r²SCAN predicts that an O atom (bonded to 1 Ga and 2 Zn; 3.74 Å from the defect) at interstitial H (charge -1; as H on metal; nearest metals Ga at 1.5 Å, Zn at 2.1 Å, Ga at 2.7 Å, Zn at 2.9 Å and Ga at 3.1 Å) in amorphous GaZnO_x (Ga/Zn = 1/1) (remark: such values missed their lab check; a learned potential made the glass; usually not the lowest form at this charge; includes a lasting rearrangement of the glass) has a nuclear quadrupole coupling constant C_Q of ¹⁷O of 5.02 MHz and a quadrupole asymmetry parameter η of 0.16.
rev-vdW-DF2 predicts that the reaction Ru(EtCp)2* → Ru(cyclo[C(CH2CH3)CCHCHCH])(EtCp)* + H* on Ru(10-15) precovered with 5.9 O per nm² (1.69 nm² cell) (remark: the layer rearranges into a higher form than its reference, and a lower one may exist; the search may have missed a lower arrangement of the layer) has a r(C···H) of the scissile bond in the transition structure of 1.61 Å, an absolute value of the transition-state imaginary frequency, frozen slab of 849 cm⁻¹, a Q<sub>ads</sub>^TS (Bader, net) of 0.15 e and a zero-point vibrational energy correction to the forward reaction barrier of -0.11 eV.
r²SCAN+rVV10 on rescaled PBEsol geometries gives the open step along [11-2] on the N-ended (111) surface of TiN (Fm-3m) (unreconstructed, one layer high, from the vicinal (243) surface with terraces 8.9 Å wide, second lowest-energy edge termination in PBEsol at midway chemical potentials, whose least coordinated atom is N with 2 neighbours, stoichiometric) (remark: this method missed its lab check; a single point with large forces left, so relaxing it would change the energy; may include a rearrangement that the flat terrace's cell can't make; the unreconstructed terrace may be unstable against steps) a formation energy per step-edge period of 1085 meV and a step formation energy β per unit length of 209.2 meV/Å.
r²SCAN predicts that an O atom (bonded to 3 In and 1 Zn at 1.99 to 2.21 Å) in amorphous In-Zn oxide (In:Zn = 2:1) (defect-free, quenched sample 6) (remark: such values missed their lab check; a learned potential made the glass) has a nuclear quadrupole coupling constant C_Q of ¹⁷O of -3.03 MHz and a quadrupole asymmetry parameter η of 0.12.
ωB97X-D3(BJ) predicts that the gas-phase reaction Sb(N(CH<sub>3</sub>)<sub>2</sub>)3 + H → Sb(CH<sub>3</sub>NCH<sub>2</sub>)(N(CH<sub>3</sub>)<sub>2</sub>)2 + H<sub>2</sub> has a first reactant's reacting C–H bond length of 1.11 Å, a C–H Mayer bond order in the first reactant (reacting bond) of 0.95, a Hirshfeld charge of Sb in the first reactant of 0.45 e and a Hirshfeld charge of the reaction-site C atom in the first reactant of -0.08 e.
ωB97M-V/SMD//B3LYP-D4 gives TS1 of aqueous Si-Si oxidation by HO<sub>2</sub>⁻ in the Si cluster model Si(OH)<sub>3</sub>-Si(SiH<sub>3</sub>)<sub>3</sub> (3 further explicit waters, etchant at 1 mol/L, multistep oxidation; at this point: Si-O forms and H transfer) a Wiberg bond index of the Si–Si bond to the leaving group of 0.83, a central Si atomic charge (IAO) of 1.58 e, an intrinsic atomic orbital (IAO) charge of the departing silicon of -0.27 e and a Si-O Wiberg bond order (forming bond) of 0.19.
r²SCAN molecular dynamics gives the recoil ejection of HfF from the surface of initially bare amorphous HfO<sub>2</sub> surface with O replaced by 2 F (7.5 per nm²) (kick along the outward normal to the group HfF as a whole, which has 6 Hf-F bonds to the surface and whose Hf lies 1.82 Å below the highest atom, 1.19 nm² cell at 0 K) (remark: not checked against measurements; may be off, as the trajectory didn't conserve energy well; a learned potential made the glass; the threshold for a recoil of one of its atoms alone could be quite different) a recoil threshold E<sub>th</sub>, Hf removed as HfF<sub>4</sub> of 8.35 eV.
optB88-vdW//rev-vdW-DF2 predicts that CHCNH adsorbate on Al/Cu-terminated θ-phase CuAl<sub>2</sub>(101) (remark: the same calculation in rev-vdW-DF2 missed its lab check) has an E<sub>f</sub> [CH<sub>4</sub>(g)/NH<sub>3</sub>(g)/H<sub>2</sub>(g) reference] of 2.93 eV.
optB88-vdW//rev-vdW-DF2 gives the reaction Hf(MeCp)N* + H* → HfN* + MeCpH* on Hf/N-terminated HfN(100) (MeCpH: 1-methylcyclopentadiene) (remark: this method puts whole depositions too far uphill) a surface reaction energy ΔE, each adsorbate in its own cell of 1.18 eV.
PBEsol predicts that Cl on N's site in a stack of amorphous HfO<sub>2</sub> between TiN(001) electrodes (in the electrode's outer plane at interface 1, at a site bonded to 5 Ti, 8.6×10¹³ per cm²) (remark: one site in one model; only its sign was checked against measurements) has an electron barrier shift (positive for an increase in effective work function) of -0.03 eV.
HSE06 on r²SCAN+rVV10 geometries predicts that polar orthorhombic Hf<sub>0.5</sub>Zr<sub>0.5</sub>O<sub>2</sub> (space group 29) with cation-site La at 12.5% and compensating O vacancies on 3.12% of the O sublattice (clamped to the polar phase's (001) plane at +2% biaxial strain, in its own lowest orientation, one quasi-random Hf14Zr14La4O62 cell) (remark: not checked against measurements; the polar phase is strongly distorted; the best-oriented polar phase is strongly distorted) has an energy of the highest filled state with respect to the polar Pca2_1 film's, with the anions as the alignment reference of -0.02 eV and a ΔE<sub>CBM</sub> vs polar Pca21 film (anion alignment) of 0.06 eV.
PBEsol ΔSCF on r²SCAN geometries predicts that an O atom (bonded to 1 Al at 1.78 Å, 2 Mo at 2.02 to 2.15 Å and 1 La at 2.35 Å; bonded to the added La; 1.4 Å outside the electrode's outer plane) at La on Mo's site (0.6 Å outside the electrode's outer plane) in a stack of sandwich of non-crystalline Al<sub>2</sub>O<sub>3</sub> between molybdenum (110) slabs enriched in oxygen by 6.2 atoms per nm² (remark: atoms' shifts narrowly missed their lab check; one small model of the interface; the stack has a lower, rebuilt form; the shift's zero is unsure by a few tenths of an eV) has an O 1s XPS peak shift toward higher binding energy relative to the mean line of defect-free a-Al<sub>2</sub>O<sub>3</sub> at 3–5.5 Å from the metal of -0.97 eV, an O 1s binding energy shift due to initial-state effects, taking as reference the mean line 3 to 5.5 Å from the metal in the defect-free amorphous Al<sub>2</sub>O<sub>3</sub> layer of 0.34 eV and an O 1s ΔBE, final-state part (ref. mean line 3–5.5 Å from the metal in defect-free a-Al<sub>2</sub>O<sub>3</sub>) of -1.31 eV.